Calculated properties

crystal & space group & system & method & remark & energy relative to the Cm ordering with 46% unlike pairs [meV per atom] \\
\hline
In4NPAs2 & P1 & P1 order with 50% unlike pairs & r2SCAN+D3(BJ)-ATM & doubtful: it includes the strain energy of another functional's geometry & -9.610 \\